Q: What does GGA-PBEsol give for D023 HfAl3 [I4/mmm]?
A: The V/N is 16.8 Å3/atom.